Calculated properties

At the r2SCAN+D3(BJ)-ATM+SOC level, a neutral indium-on-antimony antisite defect (next to 1 Al and 3 In) in monoclinic Al2In3AsSb4 (C2) (relative to the pure elements, supercell of 30 atoms) (remark: doubtful: it includes the strain energy of another functional's geometry) shows a formation energy of 1.87 eV.

At the r2SCAN level, a neutral zirconium vacancy (site 1 of 2) in rhombohedral NbZr4C5 (R-3m) (relative to the pure elements, supercell of 30 atoms) shows a formation energy of 8.31 eV.

At the r2SCAN+D3(BJ)-ATM level, a neutral titanium vacancy (next to 4 C and 2 O) in orthorhombic Ti4C3O (Cmmm) (relative to the pure elements, supercell of 32 atoms) shows a formation energy of 5.17 eV.

According to PBEsol, a neutral interstitial xenon atom in Os4BaSb12 skutterudite (relative to the pure elements, supercell of 34 atoms) (remark: doubtful: the cell, or its vacuum, may be too small for this result) has a formation energy of 6.94 eV.

According to PBEsol, a neutral germanium vacancy in orthorhombic VTi3Si2Ge2 (Pmmm) (relative to the pure elements, supercell of 32 atoms) has a formation energy of 2.27 eV.

At the PBEsol level, a neutral selenium vacancy (next to 4 Ca) in orthorhombic ZnCa2BaSe4 (Cmcm) (relative to the pure elements, supercell of 32 atoms) shows a formation energy of 4.21 eV.

According to WC, a neutral sulfur interstitial in rhombohedral Y8GeSe3S3 (R-3m) (relative to the pure elements, supercell of 30 atoms) (remark: doubtful: it includes the strain energy of another functional's geometry) has a formation energy of -4.68 eV.

According to PET-MAD-S 1.6 (machine-learned potential), a neutral gallium vacancy (12-fold site) in monoclinic Ga9La3Mg2 (C2/m) (relative to the pure elements, supercell of 28 atoms) has a formation energy of 1.10 eV.

At the rMS-RPBEl level, a neutral interstitial nitrogen atom in cubic CsTe2O6 (Fd-3m) (relative to the pure elements, supercell of 36 atoms) (remark: doubtful: it includes the strain energy of another functional's geometry) shows a formation energy of 3.59 eV.

At the SevenNet-l3i5 (machine-learned potential) level, a neutral Zr vacancy in ZrTi3CrC5 (R3m) (40-atom cell, from the pure elements) shows a formation energy of 6.08 eV.

At the PBEsol level, a neutral yttrium vacancy in monoclinic AgYS2 (C2/m) (relative to the pure elements, supercell of 32 atoms) shows a formation energy of 8.14 eV.

According to PBEsol, a neutral germanium-on-aluminum antisite defect in trigonal Al3NiY3Ge2 (P31m) (relative to the pure elements, supercell of 27 atoms) has a formation energy of 0.20 eV.

According to PBEsol, a neutral interstitial lithium atom in orthorhombic manganese(IV) oxide (MnO2) (Pnnm) (relative to the pure elements, supercell of 24 atoms) has a formation energy of -2.05 eV.

At the r2SCAN+SOC level, a neutral lead-on-tin antisite defect (site 3 of 3) in monoclinic Sn3Pb4S5Se2 (Cm) (relative to the pure elements, supercell of 42 atoms) (remark: doubtful: it includes the strain energy of another functional's geometry) shows a formation energy of -0.35 eV.

At the PBEsol level, a neutral ruthenium-on-cobalt antisite defect (next to 9 Co and 3 Ni) in trigonal NiCo2Ru (P3m1) (relative to the pure elements, supercell of 36 atoms) shows a formation energy of 0.32 eV.

At the r2SCAN level, a neutral magnesium vacancy in monoclinic In8Mg4Ba (C2/m) (relative to the pure elements, supercell of 26 atoms) (remark: doubtful) shows a formation energy of 0.49 eV.

At the PBEsol+D3(BJ) level, a neutral arsenic interstitial in triclinic Pb4AsI5 (P-1) (relative to the pure elements, supercell of 30 atoms) (remark: doubtful: it includes the strain energy of another functional's geometry) shows a formation energy of 0.79 eV.

At the BEEF-vdW level, a neutral Sc vacancy (12-fold site) in Sc5NCl8 (C2/m) (28-atom cell, from the pure elements) (remark: doubtful: it includes the strain energy of another functional's geometry) shows a formation energy of 1.55 eV.

According to HSE06, a neutral indium-on-silver antisite defect in hexagonal In3AgZr5 (P63/mcm) (relative to the pure elements, supercell of 36 atoms) (remark: doubtful: it includes the strain energy of another functional's geometry) has a formation energy of -0.74 eV.

According to rev-vdW-DF2, a neutral palladium interstitial in monoclinic PdTi4S8 (C2/m) (relative to the pure elements, supercell of 26 atoms) (remark: doubtful: it includes the strain energy of another functional's geometry) has a formation energy of 0.12 eV.

According to PBEsol, a neutral As vacancy in ZrRhAs (F-43m) (24-atom cell, from the pure elements) has a formation energy of 4.78 eV.

At the r2SCAN level, a neutral iron vacancy in alpha-iron(II) sulphate (relative to the pure elements, supercell of 36 atoms) (remark: doubtful) shows a formation energy of 1.23 eV.

At the LDA level, a neutral vanadium vacancy (site 3 of 5) in orthorhombic CuV12Ge3 (Pmmm) (relative to the pure elements, supercell of 32 atoms) (remark: doubtful: it includes the strain energy of another functional's geometry) shows a formation energy of 2.39 eV.

According to PBEsol, a neutral vanadium vacancy in cubic MoVNb2 (F-43m) (relative to the pure elements, supercell of 32 atoms) has a formation energy of 3.06 eV.